Within r2SCAN, Mg2Rh4AlSi (space group P4/mmm) is found to have an electrons per atom (filled shells, Rh 4d) of 8.6, a band centre from the Fermi level (filled shells, Rh 4d) of -2.81 eV, an electrons per atom (filled shells, Al 3p) of 2.3, a band centre from the Fermi level (filled shells, Al 3p) of -3.75 eV, an electrons per atom (filled shells, Si 3p) of 2.9 and a band centre from the Fermi level (filled shells, Si 3p) of -4.55 eV.
Ca3Ag4In7 (space group C2/m) was studied in r2SCAN, where its states at the Fermi level equals 0.38 per eV per atom.
Na6IF12 (space group R-3) was studied in r2SCAN, where its magnetisation equals 0.042 T and its spin polarisation at Fermi level equals -91 %.
Within r2SCAN, Sr2Pd6SiB (space group R-3m) is found to have an elastic constant (C11) of 160 GPa, an elastic constant (C12) of 77.1 GPa, an elastic constant (C13) of 95.8 GPa, an elastic constant (C33) of 158 GPa, an elastic constant (C44) of 36.3 GPa and an elastic constant (C14) of -13.1 GPa.
Fr2RbZrOF5 (space group I4mm) was studied in r2SCAN, where its distance to the next valence band equals 0.00 eV.
Within HSE06, Ni12In3Sb (space group P4/mmm) is found to have a sizes of the largest moments within atomic spheres (Ni) of 0.70 μB.
C3H7N2O4PS (space group P21/c) was studied in r2SCAN+rVV10, where its energy of formation equals -0.78 eV per atom.
Within r2SCAN + SOC, BaSrHfSnO6 (space group F-43m) is found to have a r2SCAN gap with the coupling of 4.88 eV.
ZnGeSe2 (space group R3m) was studied in r2SCAN+rVV10, where its electron density of states mass equals 1.8 m_e, its effective density of conduction states at 300 K equals 6e+19 per cm³, its distance to the next conduction band equals 1.06 eV, its hole mass equals 0.68 m_e, its hole density of states mass equals 2.2 m_e and its effective density of valence states at 300 K equals 8e+19 per cm³.
C9H10EuN3O9 (space group P-1) was studied in r2SCAN+rVV10, where its energy of formation equals -0.83 eV per atom.
Within HSE06, Rb2NaVF6 (space group R-3m) is found to have a theoretical least direct gap of 3.70 eV.
In the lab, V7Al45 (C2/m) shows a density of 3.099 g/cm³ (X-ray). V7Al45 (space group C2/m) was studied in r2SCAN, where its shear modulus equals 71.8 GPa, its Young's modulus equals 176 GPa, its Poisson ratio equals 0.22, its density equals 3.17 g/cm³, its hydrostatic bulk modulus equals 105 GPa and its universal anisotropy index equals 0.05.
AgAu5 (space group Amm2) was studied in r2SCAN, where its states at Fermi level with spin-orbit coupling equals 0.27 per eV per atom.
RbBiBeS3 (space group P21/m) was studied in r2SCAN+rVV10 shifted to the HSE06 gap, where its onset of direct absorption at 1 per μm equals 2.98 eV, its theoretical onset above band gap equals 0.36 eV, its onset of direct absorption at 10 per μm equals 3.67 eV, its direct absorption at 589 nm equals 0.00 per μm and its efficiency of an ideal solar cell 0.5 μm thick by direct absorption equals 4.2 %.
Within r2SCAN, Sc5Rh4Pt (space group P4/mmm) is found to have a states at the Fermi level per eV per atom of its element (Sc 3d) of 0.30, a states at the Fermi level per eV per atom of its element (Rh 4d) of 0.36 and a states at the Fermi level per eV per atom of its element (Pt 5d) of 0.20.
In2SiF6 (space group Fm-3m) was studied in r2SCAN shifted to the HSE06 gap, where its onset of direct absorption at 10 per μm equals 4.79 eV, its direct absorption at 589 nm equals 0.00 per μm and its efficiency of an ideal solar cell 0.5 μm thick by direct absorption equals 0.0 %.